First-principles data

r2SCAN+rVV10//rev-vdW-DF2 run on the reaction Ru(C6H6)(chd)* → Ru(cyclo[CH2CHCHCHCHCH])(C6H6)* + H* on Al-terminated RuAl(100) precovered with 22.3 Ru per nm², 1.61 nm² cell, chd: 1,3-cyclohexadiene (remark: the same calculation in rev-vdW-DF2 missed its lab check on clean surfaces' barriers; the barrier may be far too high, as the path may not begin at the reactant's lowest pose; the saddle has no imaginary mode on a rigid slab; the program warned about an electronic state; the search may have missed a lower arrangement of the layer; DFT didn't follow the whole path) finished: ETS − E(gas-phase reactant) = -5.55 eV
BEEF-vdW on rev-vdW-DF2 geometries run on adsorbate-free Ti(0001) surface, ordered monolayer of the thiol C18H38S (R-SH → RS* + ½ H2, R = octadecyl), 5.39 molecules/nm², 2 per cell (remark: this kind of calculation missed its lab check; r2SCAN+rVV10's magnetism here may be an artefact; such changes were mostly too negative; without spin, though the layer may be magnetic) finished: work function change upon coating = -2.02 eV
LAK on r2SCAN geometries run on a-InGaZnO (In:Ga:Zn = 1:1:2), O atom (bonded to 4 Zn; 3.57 Å from the defect) at an O vacancy with one H 4.3 Å away (charge -1; as H on metal; the missing O was bonded to 2 In and 2 Zn; the metals nearest to the vacant site are In at 1.7 Å, Zn at 1.9 Å, Zn at 2.0 Å, Zn at 2.6 Å and Zn at 3.3 Å) (remark: such values missed their lab check; a learned potential made the glass; it may ionize in a larger cell; metals trap two of the electrons, and in HSE06 such forms are almost never as stable as charge +1; includes a lasting rearrangement of the glass) finished: nuclear quadrupole coupling constant C_Q of ¹⁷O = 3.38 MHz
LAK on r2SCAN geometries run on amorphous oxide of In and Ga in the atomic ratio 2:1, In atom (with a share of the trapped electrons; neighbours O at 2.14, 2.24 and 2.30 Å; H at 2.10 Å; nearest metal Ga at 2.62 Å; 1.52 Å from the defect) at an O vacancy holding one H (charge -1; as H on metal; the missing O was bonded to 1 In and 2 Ga; nearest metals In at 1.5 Å, Ga at 2.1 Å, Ga at 2.1 Å, In at 3.2 Å and Ga at 3.4 Å) (remark: such values missed their lab check, which had only other elements; a learned potential made the glass; the structure isn't a minimum in HSE06; it may ionize in a larger cell; metals trap two of the electrons, and in HSE06 such forms are almost never as stable as charge +1) finished: C_Q(¹¹⁵In) = -353 MHz, quadrupole asymmetry parameter η = 0.37